Compound, System, Method, Remark, Result
reaction Rh(C2H4)2(Cp)* → Rh(C2H4)(Cp)* + C2H4* on Rh(111) precovered with 5.1 H per nm², A = 1.57 nm², harmonic transition-state theory on rev-vdW-DF2, "this method missed its lab check on clean surfaces' barriers; a lower path, on which other bonds change too, may exist; only an estimate, as no saddle converged; may be too fast, as any rise to the separated fragments isn't counted", log10 of the forward rate constant in s⁻¹ (200 °C) 3.3; log10 of the forward rate constant in s⁻¹ (300 °C) 5.4; log10 of the forward rate constant in s⁻¹ (400 °C) 7.0
reaction Mo((CH3)3CNH)(NH2)* → Mo((CH3)3CNH)(NH)* + H* on Mo/N-terminated β-Mo2N(001), -, harmonic transition-state theory on r2SCAN+rVV10//rev-vdW-DF2, the same calculation in rev-vdW-DF2 missed its lab check on barriers; the program warned about an electronic state, log10 of the forward rate constant in s⁻¹ (200 °C) 2.0; log10 of the forward rate constant in s⁻¹ (300 °C) 4.0; log10 of the forward rate constant in s⁻¹ (400 °C) 5.5
CH₃CH₂I* dissociation to C₂H₅* + I* at the (110) surface of molybdenum, -, harmonic transition-state theory on RPBE//rev-vdW-DF2, -, "log10 of the forward rate constant in s⁻¹ (200 °C) 10.1; log10 of the forward rate constant in s⁻¹ (300 °C) 10.7; log10 of the forward rate constant in s⁻¹ (400 °C) 11.0; log10 of the backward rate constant in s⁻¹ (300 °C, per site at unit coverages) -3.5; log10 of the reaction probability per collision from the gas (300 °C) -0.9"
reaction Ir(EtCp)(chd)* → Ir(chd)* + (EtCp)* on Ir(111) precovered with 1.2 (EtCp) per nm², "1.61 nm² cell, chd: 1,3-cyclohexadiene", harmonic transition-state theory on optB88-vdW//rev-vdW-DF2, "the same calculation in rev-vdW-DF2 missed its lab check on clean surfaces' barriers; DFT didn't follow the whole path; the saddle is mainly another motion than the bond's breaking; may be too fast, as any rise to the separated fragments isn't counted", log10 of the forward rate constant in s⁻¹ (200 °C) 4.1; log10 of the forward rate constant in s⁻¹ (300 °C) 5.4; log10 of the forward rate constant in s⁻¹ (400 °C) 6.3
surface reaction N₂H₄* → NH₂NH* + H* over Ru(0001) in the presence of 2.5 adsorbed acac groups per nm², "1.59 nm² cell, acac: acetylacetonate", harmonic transition-state theory on optB88-vdW//rev-vdW-DF2, "the same calculation in rev-vdW-DF2 missed its lab check on clean surfaces' barriers; the barrier may be too high, as the path starts above the reactants' lowest state", "log10 of the forward rate constant in s⁻¹ (200 °C) 2.5; log10 of the forward rate constant in s⁻¹ (300 °C) 4.5; log10 of the forward rate constant in s⁻¹ (400 °C) 6.0; log10 of the backward rate constant in s⁻¹ (300 °C, per site at unit coverages) 4.9"
SiCl₂F₂(ads) → SiClF₂(ads) + Cl(ads) on Si-terminated tetragonal WSi₂(112), -, harmonic transition-state theory on optB88-vdW//rev-vdW-DF2, the same calculation in rev-vdW-DF2 missed its lab check on barriers; the saddle is mainly another motion than the bond's breaking, "log10 of the forward rate constant in s⁻¹ (200 °C) 8.1; log10 of the forward rate constant in s⁻¹ (300 °C) 8.8; log10 of the forward rate constant in s⁻¹ (400 °C) 9.3; log10 of the backward rate constant in s⁻¹ (300 °C, per site at unit coverages) -2.8; log10 of the reaction probability per collision from the gas (300 °C) -3.9"
the reaction CH4* → CH3* + H* on N-terminated ε-TaN(10-11), -, harmonic transition-state theory on optB88-vdW//rev-vdW-DF2, the same calculation in rev-vdW-DF2 missed its lab check on barriers, "log10 of the forward rate constant in s⁻¹ (200 °C) 9.7; log10 of the forward rate constant in s⁻¹ (300 °C) 10.1; log10 of the forward rate constant in s⁻¹ (400 °C) 10.5; log10 of the backward rate constant in s⁻¹ (300 °C, per site at unit coverages) 2.4; log10 of the reaction probability per collision from the gas (300 °C) -0.6"
"loss of one Cl atom from adsorbed AlCl₃ to the surface, forming AlCl₂* and Cl*, on Al-terminated CuAl₂(001) (θ phase)", -, harmonic transition-state theory on RPBE//rev-vdW-DF2, -, "log10 of the forward rate constant in s⁻¹ (200 °C) 10.2; log10 of the forward rate constant in s⁻¹ (300 °C) 10.7; log10 of the forward rate constant in s⁻¹ (400 °C) 11.0; log10 of the backward rate constant in s⁻¹ (300 °C, per site at unit coverages) 10.2; log10 of the reaction probability per collision from the gas (300 °C) 0.0"
the reaction CHOH* → CH* + OH* on Si-terminated PtSi(011) (axes b < a < c), -, harmonic transition-state theory on r2SCAN+rVV10//rev-vdW-DF2, the same calculation in rev-vdW-DF2 missed its lab check on barriers, log10 of the forward rate constant in s⁻¹ (200 °C) 5.1; log10 of the forward rate constant in s⁻¹ (300 °C) 6.3; log10 of the forward rate constant in s⁻¹ (400 °C) 7.2
the reaction CH3CH2CH2* → CH3CH2CH* + H* on Si-terminated TaSi2(10-12), -, harmonic transition-state theory on RPBE//rev-vdW-DF2, -, "log10 of the forward rate constant in s⁻¹ (200 °C) 5.0; log10 of the forward rate constant in s⁻¹ (300 °C) 6.4; log10 of the forward rate constant in s⁻¹ (400 °C) 7.3; log10 of the backward rate constant in s⁻¹ (300 °C, per site at unit coverages) 9.4"
the reaction N2* → 2 N* on N/Ti-terminated TiN(100), -, harmonic transition-state theory on RPBE//rev-vdW-DF2, a much lower path may exist, "log10 of the forward rate constant in s⁻¹ (200 °C) -31.0; log10 of the forward rate constant in s⁻¹ (300 °C) -23.6; log10 of the forward rate constant in s⁻¹ (400 °C) -18.4; log10 of the backward rate constant in s⁻¹ (300 °C, per site at unit coverages) 3.5; log10 of the reaction probability per collision from the gas (300 °C) -38.1"
BH₂Br* dissociation to BH₂* + Br* at the (110) surface of tungsten, -, harmonic transition-state theory on r2SCAN+rVV10//rev-vdW-DF2, the same calculation in rev-vdW-DF2 missed its lab check on barriers, "log10 of the forward rate constant in s⁻¹ (200 °C) 12.5; log10 of the forward rate constant in s⁻¹ (300 °C) 12.6; log10 of the forward rate constant in s⁻¹ (400 °C) 12.6; log10 of the backward rate constant in s⁻¹ (300 °C, per site at unit coverages) 2.1; log10 of the reaction probability per collision from the gas (300 °C) 0.0"
reaction AlCpI2* → AlCpI* + I* on Al-terminated Al3Ti(110), -, harmonic transition-state theory on r2SCAN+rVV10//rev-vdW-DF2, the same calculation in rev-vdW-DF2 missed its lab check on barriers; no saddle was found on the path, "log10 of the forward rate constant in s⁻¹ (200 °C) 13.0; log10 of the forward rate constant in s⁻¹ (300 °C) 13.1; log10 of the forward rate constant in s⁻¹ (400 °C) 13.1; log10 of the backward rate constant in s⁻¹ (300 °C, per site at unit coverages) 13.0; log10 of the reaction probability per collision from the gas (300 °C) 0.0"
"MoSi₂(110) surface step (CH₃)₃CN(a) → CH₃C(CH₂)(CH₃)N(a) + H(a) (tetragonal phase, Mo/Si-terminated)", -, harmonic transition-state theory on RPBE//rev-vdW-DF2, -, "log10 of the forward rate constant in s⁻¹ (200 °C) 0.1; log10 of the forward rate constant in s⁻¹ (300 °C) 2.3; log10 of the forward rate constant in s⁻¹ (400 °C) 3.7; log10 of the backward rate constant in s⁻¹ (300 °C, per site at unit coverages) 7.2"
the reaction CH3CH2CH2* → CH3CHCH2* + H* on Si-terminated C54-TiSi2(111), -, harmonic transition-state theory on r2SCAN+rVV10//rev-vdW-DF2, the same calculation in rev-vdW-DF2 missed its lab check on barriers, "log10 of the forward rate constant in s⁻¹ (200 °C) -0.7; log10 of the forward rate constant in s⁻¹ (300 °C) 1.7; log10 of the forward rate constant in s⁻¹ (400 °C) 3.4; log10 of the backward rate constant in s⁻¹ (300 °C, per site at unit coverages) 5.5"
decomposition of surface-bound SiH₃OC(CH₃)(CHC(CH₃)(O)) to adsorbed acetylacetonate and adsorbed SiH₃ on copper (111), acac: acetylacetonate, harmonic transition-state theory on r2SCAN+rVV10//rev-vdW-DF2, "the same calculation in rev-vdW-DF2 missed its lab check on barriers; a lower, chelated state may have been missed; it probably has a faster way to split", log10 of the forward rate constant in s⁻¹ (200 °C) 7.4; log10 of the forward rate constant in s⁻¹ (300 °C) 8.3; log10 of the forward rate constant in s⁻¹ (400 °C) 8.9